Computed values

* Ag$_{3}$In(100) slab [I4/mmm, tetragonal], 4.2 Å thin film: optB88-vdW WF 4.31 eV
* L12 TiAl$_{3}$(111) slab [Pm$\bar{3}$m, cubic], 6.8 Å thin film: HSE06 (remark: doubtful) WF 4.54 eV
* Mo$_{3}$Cr$_{4}$(110) slab [I4/mmm, tetragonal], 10.5 Å thin film: PBEsol WF 4.67 eV
* GeTiTe3, sheet: HSE06 (remark: doubtful: a missing or small moment may come from starting with too little spin, or none) WF 4.35 eV
* VW$_{3}$Cr$_{4}$(110) slab [P4/mmm, tetragonal], 10.5 Å thin film: HSEsol WF 4.93 eV
* Hf$_{2}$S$_{3}$, (010)-oriented slab, roughly 11 angstroms thick: vdW-DF3-opt2 WF 4.25 eV
* Sc$_{3}$Se$_{2}$S(001) slab [Immm, orthorhombic], 17.1 Å thin film: MS-B86bl WF 2.87 eV
* LaNiIn(10$\bar{1}$0) slab [P$\bar{6}$2m, hexagonal], 6.4 Å thin film: GAM WF 2.59 eV
* RbCuFCl$_{2}$(100) slab [I4/mcm, tetragonal], 14.6 Å thin film: PBEsol WF 6.25 eV
* Pt5Cu7 [C2/m], (010) surface, 4.0 Å film: HSE06 WF 4.68 eV
* YbIr, (110)-oriented slab, roughly 12 angstroms thick: r2SCAN+SOC WF 3.53 eV
* SrMgAg$_{2}$In$_{2}$(11$\bar{2}$0) slab [P$\bar{3}$m1, trigonal], 9.4 Å thin film: N12 WF 3.40 eV